- amorphous SiO2 surface bearing 4.1 OH groups per nm², reaction O-[C3H9Si]* + HfCpCl3 → O-Hf(C5H5)Cl2* + [C3H9Si]Cl (HfCpCl3 = trichloro(cyclopentadienyl)hafnium) at a full inhibitor layer of (dimethylamino)trimethylsilane (bound by SiMe3(NMe2) + H* → SiC3H9* + C2H7N; 2.8 per nm²), 1.45 nm² cell, gas at 10 Pa: transition-state theory on rev-vdW-DF2//r2SCAN+rVV10 (remark: not checked against measurements; one patch of a glass that a learned potential made; the slab has a lower form; with estimated vibrations) log10(r_net / s⁻¹) per site at 150 °C, competing reactions neglected -20.8, log10(r_net / s⁻¹) per site at 250 °C, competing reactions neglected -17.3, log10(r_net / s⁻¹) per site at 350 °C, competing reactions neglected -14.9
- bare W(110) slab, reaction [C2H3O2]* + Ru(tmm)(CO)3 → [C2H3O2]Ru(tmm)(CO)2* + CO (Ru(tmm)(CO)3 = tricarbonyl(trimethylenemethane)ruthenium) at a full inhibitor layer of acetic acid (bound by AcOH → C2H3O2* + ½ H2; 7.4 per nm²), 1.48 nm² cell, gas at 10 Pa: transition-state theory on optB88-vdW//r2SCAN+rVV10 (remark: not checked against measurements; an unconfirmed saddle; with estimated vibrations) log10(r_net / s⁻¹) per site at 150 °C, competing reactions neglected -15.6, log10(r_net / s⁻¹) per site at 250 °C, competing reactions neglected -13.2, log10(r_net / s⁻¹) per site at 350 °C, competing reactions neglected -11.6
- Cu2O(100) with 5.6 bridging OH per nm² (a model of copper's native oxide), reaction [C2H3O2]* + Hf(NMe2)4 → NMe2* + [C2H3O2]Hf(NMe2)3* (Hf(NMe2)4 = tetrakis(dimethylamido)hafnium) at a full inhibitor layer of acetic acid (bound by AcOH + OH* → C2H3O2* + H2O; 5.6 per nm²), 1.43 nm² cell, gas at 10 Pa: transition-state theory on r2SCAN+rVV10 (remark: not checked against measurements; an unconfirmed saddle; in the adsorbed product the ligand only bridges to the surface; the product can fall back, so it assumes a further step that takes 1 s; with estimated vibrations) log10(r_net / s⁻¹) per site at 150 °C, competing reactions neglected -16.2, log10(r_net / s⁻¹) per site at 250 °C, competing reactions neglected -16.9, log10(r_net / s⁻¹) per site at 350 °C, competing reactions neglected -17.4
- bare TiN(100) surface, reaction Hhfac → hfac* + H* (by O-H scission, with the H going to the surface's N; Hhfac = hexafluoroacetylacetone (enol)), 1.16 nm² cell, gas at 10 Pa: transition-state theory on rev-vdW-DF2//r2SCAN+rVV10 (remark: this method missed its lab check on sticking probabilities; the product can fall back, so it assumes a further step that takes 1 s) log10(r_net / s⁻¹) per site at 150 °C, competing reactions neglected -6.0, log10(r_net / s⁻¹) per site at 250 °C, competing reactions neglected -5.0, log10(r_net / s⁻¹) per site at 350 °C, competing reactions neglected -4.3, log10(r_net / s⁻¹) per site at 450 °C, competing reactions neglected -3.9
- silicon (100) surface, 2×1 dimer reconstruction, with one hydrogen atom on each dimer atom, reaction Si-H* + Hf(NMe2)4 → Si-Hf(NMe2)3* + HNMe2 (Hf(NMe2)4 = tetrakis(dimethylamido)hafnium) at a full inhibitor layer of butylphosphonic acid (bound by BuPO3H2 + H* → PC4H10O3* + H2; 5.1 per nm²), 1.18 nm² cell, gas at 10 Pa: transition-state theory on rev-vdW-DF2//r2SCAN+rVV10 (remark: not checked against measurements; a surface atom is drawn up, over an unknown barrier; from a constrained structure, not a true saddle; its electronic state is in doubt; other bonds change too; the final products' energy is unknown; with estimated vibrations) log10(r_net / s⁻¹) per site at 150 °C, competing reactions neglected -70.2, log10(r_net / s⁻¹) per site at 250 °C, competing reactions neglected -57.8, log10(r_net / s⁻¹) per site at 350 °C, competing reactions neglected -49.3
- amorphous HfO2 with 6.7 OH per nm², reaction O-H* + HfCl4 → O-HfCl3* + HCl at a full inhibitor layer of (dimethylamino)trimethylsilane (bound by SiMe3(NMe2) + H* → SiC3H9* + C2H7N; 2.5 per nm²), less one molecule per cell,, 1.19 nm² cell, gas at 10 Pa: transition-state theory on r2SCAN+rVV10 (remark: not checked against measurements; from a constrained structure, not a true saddle; one patch of a glass that a learned potential made; other bonds change too; the products lie above the transition state; with estimated vibrations) log10(r_net / s⁻¹) per site at 150 °C, competing reactions neglected -4.1, log10(r_net / s⁻¹) per site at 250 °C, competing reactions neglected -0.8, log10(r_net / s⁻¹) per site at 350 °C, competing reactions neglected 1.5
- hydroxylated monoclinic ZrO2(-111), with 4.5 bridging OH per nm², reaction O-H* + MoO2Br2 → O-MoO2Br* + HBr, 1.33 nm² cell, gas at 10 Pa: transition-state theory on optB88-vdW//r2SCAN+rVV10 (remark: r2SCAN+rVV10 missed its lab check on sticking probabilities; includes a rearrangement of the surface; the adsorbed molecule has a nearly broken bond; with estimated vibrations) log10(r_net / s⁻¹) per site at 150 °C, competing reactions neglected 4.2, log10(r_net / s⁻¹) per site at 250 °C, competing reactions neglected 4.1, log10(r_net / s⁻¹) per site at 350 °C, competing reactions neglected 4.1, log10(r_net / s⁻¹) per site at 450 °C, competing reactions neglected 4.1
- bare Ru(0001), reaction [C6H17N2Si]* + HfCp(OMe)3 → OMe* + [C6H17N2Si]Hf(C5H5)(OMe)2* (HfCp(OMe)3 = (cyclopentadienyl)trimethoxohafnium) at a full inhibitor layer of bis(dimethylamino)dimethylsilane (bound by SiMe2(NMe2)2 → SiC6H17N2* + ½ H2; 1.9 per nm²), 1.57 nm² cell, gas at 10 Pa: transition-state theory on rev-vdW-DF2//r2SCAN+rVV10 (remark: not checked against measurements; from a constrained structure, not a true saddle; the final products' energy is unknown; with estimated vibrations) log10(r_net / s⁻¹) per site at 150 °C, competing reactions neglected -31.5, log10(r_net / s⁻¹) per site at 250 °C, competing reactions neglected -26.6, log10(r_net / s⁻¹) per site at 350 °C, competing reactions neglected -23.3